According to HSE06+D3, C$_2$H$_9$N$_4$O$_4$P [Cc] (pressurized to 1 GPa) has a longest distance from N to its first shell of neighbours of 1.034 Å and a change in volume of -4.787 %.
At the LDA level, Mg6Zn3HgS2Te8 [Cm] (+2% biaxial strain in the (100) plane) shows a computed smallest direct gap of 0.847 eV.
According to GGA-PBEsol, In$_2$B$_2$Al$_3$As$_7$ [R3m] ((0001) biaxial strain, ε = -1%) has an energy relative to the unstrained cell of 2.011 meV/atom and a mean in-plane stress, positive in tension of -1.474 GPa.
According to GGA-PBEsol, ZrPr$_2$O$_2$ [I4/mmm] (remark: doubtful: the cells may be in different spin or electronic states, so their differences needn't come from the stated change) has a volume of 20.9 Å³/atom.
According to r²SCAN, Ni$_2$CoMg$_5$O$_8$ [P4/mmm] (remark: not the ground state) has a magnetic moment of 0.44 μB/atom.
According to GGA-PBEsol, YSbSe3 [Cc] (on the lattice of BiSbSe3) has a mean distance to the nearest neighbour of 2.703 Å and a mean distance from the Y site to its 6 nearest neighbours of 2.949 Å.
At the SevenNet-0 (machine-learned potential) level, In5N2Sb3 [Immm] shows a lowest optical phonon at the zone centre (negative if imaginary) of -287.0 cm⁻¹.
According to r2SCAN+rVV10, CrAlF6 [P4/mmm] (P4/mmm order with 33% unlike pairs) has a largest spin moment on one atom of 2.494 μB and an energy relative to the Fm-3m order of 22.52 meV/atom.